Calculated properties

DFT-r2SCAN predicts that Au_B (site 1 of 2) in BN (boron nitride) (space group P-6m2) (5.56% Au doping) has a net spin magnetization integrated over the cell of 2 μB and a largest single-site spin moment (m_max) of 0.355 μB.
DFT (LDA) gives neutral V_Mg (site 2 of 3) in Mg3Cd2HgS6 (space group Cm) (simulation box of 36 atoms) a net spin magnetization integrated over the cell of 0.000 μB and a largest single-site spin moment (m_max) of 0.000 μB.
DFT-HSE06 predicts that P_S (site 2 of 3) in TiMn2S6 (space group P-3m1) (1 in every 24 substituted) has a net spin magnetization integrated over the cell of 23.02 μB and a largest single-site spin moment (m_max) of 3.549 μB.
r²SCAN+D3(BJ)-ATM predicts that Rh_Cd in Cd2SnO4 (cadmium stannate) (space group Pbam) (1 in every 8 substituted) has a net spin magnetization integrated over the cell of 3 μB and a largest single-site spin moment (m_max) of 2.208 μB.
rVV10 gives Ge_Al in AlSBr (space group C2/m) (1 in every 12 substituted) a net spin magnetization integrated over the cell of 1 μB and a largest single-site spin moment (m_max) of 0.172 μB.
PBEsol+D3(BJ) gives In_Hg in Rb2K2HgP2 (space group R-3m) (1 in every 4 substituted) (remark: doubtful) a net spin magnetization integrated over the cell of 0.212 μB and a largest single-site spin moment (m_max) of 0.011 μB.
DFT-r2SCAN predicts that As_Te in ZnGaAlSe3Te (space group P1) (1 in every 5 substituted) has a net spin magnetization integrated over the cell of 1 μB and a largest single-site spin moment (m_max) of 0.413 μB.
DFT-PBEsol predicts that neutral V_Al (site 4 of 4) in Ga3Al5As8 (space group Cm) (simulation box of 32 atoms) (remark: doubtful) has a net spin magnetization integrated over the cell of 0.172 μB and a largest single-site spin moment (m_max) of 0.017 μB.
DFT-PBEsol gives Cl substituting for O (next to 1 Al and 3 Ga) in ScGaAl2O6 (space group P-3m1) (16.7% Cl) (remark: doubtful: the moment doesn't fit the electron count, so bands are partly filled on this k-mesh) a net spin magnetization integrated over the cell of 0.523 μB and a largest single-site spin moment (m_max) of 0.220 μB.
mBEEF gives Sb substituting for Hg in Li2HgBr4 (space group P-42m) (1 in 4) a net spin magnetization integrated over the cell of 0.996 μB and a largest single-site spin moment (m_max) of 0.333 μB.
DFT-r2SCAN gives neutral Ta_La in Sr2LaTaO6 (space group P21/c) (simulation box of 40 atoms) (remark: doubtful: the moment doesn't fit the electron count, so bands are partly filled on this k-mesh) a net spin magnetization integrated over the cell of 0.889 μB and a largest single-site spin moment (m_max) of 0.365 μB.
DFT-PBEsol predicts that Cl substituting for O in TiO2 (space group P3121) (1 in 18) has a net spin magnetization integrated over the cell of 0.926 μB and a largest single-site spin moment (m_max) of 0.181 μB.
r²SCAN+rVV10 predicts that neutral V_H (10-fold site) in a sheet of LuH2Br (simulation box of 32 atoms) (remark: doubtful: the moment doesn't fit the electron count, so bands are partly filled on this k-mesh) has a net spin magnetization integrated over the cell of 0.778 μB and a largest single-site spin moment (m_max) of 0.036 μB.
DFT-r2SCAN predicts that As_S (next to 1 Cr, 2 Ga and 1 Mg) in MgCrGaS4 (space group Imma) (1 in every 16 substituted) (remark: doubtful: the moment doesn't fit the electron count, so bands are partly filled on this k-mesh) has a net spin magnetization integrated over the cell of 11.67 μB and a largest single-site spin moment (m_max) of 2.896 μB.
PBEsol+SOC gives Re_Mg in MgC2 (magnesium acetylide) (space group P42/mnm) (1 in every 16 substituted) a net spin magnetization integrated over the cell of 0.980 μB, a largest single-site spin moment (m_max) of 0.667 μB and a max. abs. orbital moment on a single atom of 0.160 μB.
DFT-HSE06 predicts that neutral V_O (4-fold site) in Mn2Sb2O7 (manganese pyroantimonate) (space group Fd-3m) (simulation box of 44 atoms) (remark: not the ground state) has a net spin magnetization integrated over the cell of 40 μB and a largest single-site spin moment (m_max) of 4.437 μB.